Simulation summary

HSE06 on r²SCAN geometries predicts that an O atom (bonded to 1 In and 3 Zn; 3.16 Å from the defect) at interstitial H (charge +1; as a hydroxyl; nearest metals Ga at 2.3 Å, Zn at 2.4 Å, Zn at 2.5 Å, Zn at 2.5 Å and Ga at 2.9 Å) in low-density a-InGaZnO4 model with ρ = 5.53 g·cm⁻³ (remark: such values missed their lab check; a learned potential made the glass) has a quadrupole coupling C_Q of ¹⁷O of 3.42 MHz.
LAK on r²SCAN geometries gives an O atom (bonded to 3 In and 1 Zn; 3.28 Å from the defect) at interstitial H (charge +1; as a hydroxyl; nearest metals Zn at 2.3 Å, Zn at 2.3 Å, In at 2.5 Å, In at 2.6 Å and In at 2.7 Å) in amorphous InZnO_x (In/Zn = 5/1) (remark: such values missed their lab check; a learned potential made the glass) a quadrupole coupling C_Q of ¹⁷O of -2.97 MHz.
DFT (r2SCAN) gives an O atom (bonded to 3 Ga; 2.81 Å from the defect) at an O vacancy (charge +2; the missing O was bonded to 3 Ga; nearest metals Ga at 1.7 Å, Ga at 2.4 Å, Ga at 2.7 Å, Ga at 2.9 Å and Ga at 3.2 Å) in amorphous GaZnO_x (Ga/Zn = 5/1) (remark: such values missed their lab check; a learned potential made the glass) a quadrupole coupling C_Q of ¹⁷O of 5.24 MHz and a field-gradient asymmetry η of 0.53.
HSE06 on r²SCAN geometries predicts that an O atom (bonded to 3 In and 1 Zn; 3.23 Å from the defect) at an O vacancy with one H 3.3 Å away (charge -1; as H on metal; the missing O was bonded to 2 Ga and 1 Zn; the metals nearest to the vacant site are Ga at 1.6 Å, In at 2.0 Å, Ga at 2.2 Å, Zn at 3.3 Å and In at 3.7 Å) in a-InGaZnO (In:Ga:Zn = 10:1:1) (remark: such values missed their lab check; a learned potential made the glass; it may ionize in a larger cell; metals trap two of the electrons, and in HSE06 such forms are almost never as stable as charge +1; includes a lasting rearrangement of the glass) has a quadrupole coupling C_Q of ¹⁷O of -3.01 MHz.
DFT (r2SCAN) predicts that an O atom (bonded to 3 Ga; 2.87 Å from the defect) at an O vacancy holding two H (charge 0; as two H on metals; the missing O was bonded to 2 Ga and 1 Zn; nearest metals Ga at 2.0 Å, Zn at 2.0 Å, Ga at 2.3 Å, Ga at 3.2 Å and Ga at 3.2 Å) in amorphous Ga-Zn oxide (Ga:Zn = 2:1) (remark: such values missed their lab check; a learned potential made the glass) has a quadrupole coupling C_Q of ¹⁷O of 2.33 MHz and a field-gradient asymmetry η of 0.68.
HSE06 on r²SCAN geometries gives an O atom (of a hydroxyl; neighbours In at 2.21 Å (which has 5 O), In at 2.39 Å (5 O), In at 2.41 Å (5 O); H at 0.968 Å; 0.97 Å from the defect) at interstitial H (charge -1; as a hydroxyl; nearest metals In at 2.6 Å, In at 2.7 Å, In at 2.7 Å, In at 2.7 Å and In at 2.7 Å) in amorphous In-Ga-Zn oxide (In:Ga:Zn = 4:1:1) (remark: such values missed their lab check; a learned potential made the glass; the structure isn't a minimum in HSE06; it may ionize in a larger cell; metals trap two of the electrons, and in HSE06 such forms are almost never as stable as charge +1) a quadrupole coupling C_Q of ¹⁷O of -6.81 MHz and a field-gradient asymmetry η of 0.59.
HSE06 on r²SCAN geometries gives an O atom (bonded to 2 In and 1 Ga at 1.85 to 2.12 Å) in a-InGaZnO (In:Ga:Zn = 2:3:1) (quenched structure 4, no defects) (remark: such values missed their lab check; a learned potential made the glass) a quadrupole coupling C_Q of ¹⁷O of 4.69 MHz.
HSE06 on r²SCAN geometries predicts that an O atom (bonded to 1 In, 1 Ga and 2 Zn; 2.94 Å from the defect) at interstitial H (charge -1; as H on metal; nearest metals In at 1.9 Å, In at 2.2 Å, Ga at 2.8 Å, Zn at 2.9 Å and In at 2.9 Å) in a-InGaZnO (In:Ga:Zn = 3:1:1) (remark: such values missed their lab check; a learned potential made the glass; usually not the lowest form at this charge) has a quadrupole coupling C_Q of ¹⁷O of 1.36 MHz.